{"compound": "interstitial H near the Si(001)/Si3N4 interface", "system": "interface 1, 0.5 Å deep in Si, 1 bonded N neighbours when charged +1, 2 bonded Si when charged -1", "method": "DFT-HSE06", "remark": "one site in one model; the H stays a proton, with its electrons on the stack's own atoms", "net spin magnetic moment in charge state 0 [μB]": 1, "nearest-neighbour distance of the H atom (H–N), q = 0 [Å]": 1.011, "q_IAO(H), charge state 0 [e]": 0.31, "Hirshfeld spin moment of the Si atom carrying the most spin, charge state 0 [μB]": 0.39}
{"compound": "aqueous cleavage of the Si-Sb bond of SiH2(OH)-SbH2 (a cluster model of antimony-doped silicon) by HF2⁻", "system": "associative pathway, 3 additional explicit waters, etchant concentration 1 mol/L", "method": "DLPNO-CCSD(T)/CBS//B3LYP-D4 plus ωB97M-V/SMD solvation", "remark": "this method missed its lab check; the vibrations don't confirm a saddle", "activation free energy from the separated reactants to the first transition state (Si–F bond formation) at 25 °C [kJ mol⁻¹]": 54.8}
{"compound": "the gas-phase dissociative electron attachment e⁻ + SbCl2(NMe2) → SbCl2⁻ + NMe2", "method": "r²SCAN-D4//ωB97X-D3(BJ)", "remark": "not checked against measurements; a ground state's spin is unsure", "thermochemical threshold at 0 K [eV]": 0.44}
{"compound": "threefold-coordinated Si atom with one dangling bond and three O neighbours, near the interface between SiO2 and Si0.75Ge0.25(001) strained to the Si lattice", "system": "3.6 Å into the amorphous SiO2 from interface 2, total charge 0, reaction: Si• + H2 → Si-H + H", "method": "DFT-HSE06", "remark": "one path at one site in one model; this method missed its lab check", "forward barrier height [eV]": 0.47}
{"compound": "amorphous HfO2 with 6.7 OH per nm²", "system": "reaction O-H* + HfCl4 → O-HfCl3* + HCl at a full inhibitor layer of acetic acid (bound by AcOH + OH* → C2H3O2* + H2O; 6.7 per nm²), less one molecule per cell,, 1.19 nm² cell, gas at 10 Pa", "method": "transition-state theory on optB88-vdW//r²SCAN+rVV10", "remark": "not checked against measurements; from a constrained structure, not a true saddle; one patch of a glass that a learned potential made; with estimated vibrations", "base-10 logarithm of the per-site net rate in s⁻¹ at 150 °C, assuming no competing reactions": -6.9, "base-10 logarithm of the per-site net rate in s⁻¹ at 250 °C, assuming no competing reactions": -3.1, "base-10 logarithm of the per-site net rate in s⁻¹ at 350 °C, assuming no competing reactions": -1.4}
{"compound": "InGaZnO4 in the amorphous phase", "system": "In atom (bonded to 5 O; 3.45 Å from the defect) at an O vacancy (charge 0; the missing O was bonded to 1 Ga and 2 Zn; nearest metals Zn at 1.6 Å, Ga at 1.7 Å, Zn at 1.8 Å, Zn at 2.7 Å and Zn at 3.3 Å)", "method": "DFT-r2SCAN", "remark": "such values missed their lab check, which had only other elements; a learned potential made the glass", "quadrupole coupling constant C_Q of ¹¹⁵In [MHz]": -155, "EFG asymmetry parameter η": 0.72}
{"compound": "Al3O3N glass", "system": "reaction Al-O + H2O → Al-OH + H-O of one molecule with one Al-O bond, for one typical Al–O bond of length 1.72 Å, Al bound to 3 O and 1 N, departing O bound to 3 Al, Al–O–Al angles of 109° and 144° to this bond", "method": "rev-vdW-DF2 on r²SCAN+rVV10 geometries", "remark": "the same calculation in r2SCAN+rVV10 missed its lab check on reaction energies; a learned potential made the glass; other bonds change too; the search is unsure in glasses with a metal; the attacked bond doesn't fully break; includes a lasting rearrangement of the glass", "energy of reaction from the separated gas molecule and glass, negative when energetically favored [eV]": 1.08}
{"compound": "the gas-phase reaction ZnH(NH2) → Zn + NH3", "method": "ωB97M-V//PBE0-D3(BJ)", "remark": "not checked against measurements", "ΔH_298K for the reaction [kJ mol⁻¹]": 2.0, "Gibbs energy change on reaction at 298 K and 1 bar [kJ mol⁻¹]": -26, "Gibbs energy change on reaction at 500 K and 1 bar [kJ mol⁻¹]": -44, "Gibbs energy change on reaction at 700 K and 1 bar [kJ mol⁻¹]": -62}
{"compound": "O vacancy near the Al2O3/4H-SiC(0001) interface", "system": "5.3 Å deep in a-Al2O3 on C-face 4H-SiC (000-1), interface 2, 3 Al neighbours", "method": "DFT-r2SCAN", "remark": "one site in one model; a metastable level in HSE06; not converged with the cell's size; the same calculation in HSE06 missed its lab check", "position of the +1/0 charge transition level relative to the valence-band maximum of 4H-SiC [eV]": 1.39}
{"compound": "layered hexagonal (held flat) Al0.75Sc0.25N with Gd on 2.08% of the cation sites", "system": "stress-free, one quasi-random Al35Sc12GdN48 cell", "method": "r²SCAN+rVV10", "remark": "not checked against measurements", "lattice constant a [Å]": 3.411, "lattice constant c [Å]": 4.274}
{"compound": "NiSi", "space_group": "Pnma", "system": "free-standing 1.11 nm thick (001) film, 16 atomic layers, both faces Si-terminated and cut 0.59 Å above the next Ni layer, 300 K, current along [010]", "method": "PBEsol on rescaled r²SCAN geometries", "remark": "not checked against measurements", "ballistic conductance per unit width at E − EF = -0.2 eV [G₀/nm]": 7.33, "ballistic conductance per unit width at E − EF = -0.1 eV [G₀/nm]": 6.91, "ballistic conductance per unit width at E − EF = +0.1 eV [G₀/nm]": 7.70, "ballistic conductance per unit width at E − EF = +0.2 eV [G₀/nm]": 8.63}
{"compound": "the aqueous cleavage of the Ga-N bond of Ga(OH)2(H2O)-NHGa(OH)2(H2O) (a cluster model of GaN) by Cl⁻", "system": "3 further explicit waters, etchant at 1 mol/L, a path on which the metal first binds the new group", "method": "PBE0-D3(BJ)/SMD//B3LYP-D4", "remark": "this method missed its lab check; the change with temperature is unreliable; the metal has fewer neighbors than in many solids, so may react far more easily than its film; the metal may hold too few waters; ωB97M-V's barriers on metals are below measured ones; forms with a further bridge, which can be much lower, were left out", "log10 k (Eyring, per bond, k in s⁻¹, 80 °C, 1 M etchant)": 4.4}
{"compound": "one zinc atom incorporated on the silicon sublattice in the outermost plane of the silicon-terminated (011) face of IrSi", "system": "b < a < c setting", "method": "rev-vdW-DF2", "signed vertical distance of Zn above the clean slab's top atoms [Å]": 0.24, "off-site relaxation distance of zinc [Å]": 0.27, "distance from the zinc atom to its nearest iridium neighbor [Å]": 2.55, "distance from the zinc atom to its nearest silicon neighbor [Å]": 2.65, "Bader charge of the zinc atom [e]": 0.40, "maximum displacement of the host atoms [Å]": 0.22}
{"compound": "pristine Ru(0001)", "system": "reaction [C2H3O2]* + Ru(dmpd)2 → dmpd* + [C2H3O2]Ru(dmpd)* (Ru(dmpd)2 = bis(2,4-dimethylpentadienyl)ruthenium) at a full inhibitor layer of acetic acid (bound by AcOH → C2H3O2* + ½ H2; 7.6 per nm²), less one molecule per cell,, in-plane cell area 1.57 nm², pressure of the gas 10 Pa", "method": "transition-state theory on r²SCAN+rVV10", "remark": "not checked against measurements; from a constrained structure, not a true saddle; with estimated vibrations", "log10 of the forward prefactor in s⁻¹ at 250 °C, with the adsorbed state as the initial state": 12.3, "log10 of the forward rate constant from the adsorbed state (s⁻¹) at 250 °C": -36.8}
{"compound": "Si2N2O", "space_group": "Cmc21", "system": "N on O's site, charge 0, spin 1/2, about Cs symmetry, nucleus: N with 3 Si at 1.72 to 1.73 Å, 2.76 Å from the atom with the most spin, mean of 2 alike", "method": "DFT-HSE06", "¹⁴N principal hyperfine coupling constant (smallest in magnitude) [MHz]": -0.11, "¹⁴N HFC principal value Aii (second largest in magnitude) [MHz]": -0.24, "largest-magnitude principal value of the ¹⁴N hyperfine tensor [MHz]": 5.15, "core-polarization contribution to the ¹⁴N isotropic hyperfine coupling constant [MHz]": -1.60}
{"compound": "Ru-doped Ir Σ5 (310)[001] symmetric tilt grain boundary (fcc)", "system": "replacing Ir at the most open boundary site, coverage of one solute atom per 0.94 nm²", "method": "DFT-r2SCAN", "remark": "this method missed its lab check", "segregation energy relative to a substitutional site in bulk Ir (negative = favorable segregation) [eV]": 0.15}